* cerium-doped {Ca8Lu4}[Mg4Sc3Al1](Si12)O48 garnet: ΔSCF with PBEsol optical emission energy 2.335 eV